| Crystal | Case | Method | Remark | ¹¹⁵In NQCC (C_Q) [MHz] |
|---|---|---|---|---|
| InGaZnO₄ in the amorphous state | In atom (bonded to 6 O; 2.89 Å from the defect) at interstitial H (charge +1; as a hydroxyl; nearest metals Zn at 2.4 Å, In at 2.7 Å, In at 2.9 Å, Zn at 2.9 Å and In at 2.9 Å) | HSE06 on r²SCAN geometries | such values missed their lab check, which had only other elements; a learned potential made the glass; includes a lasting rearrangement of the glass | 200 |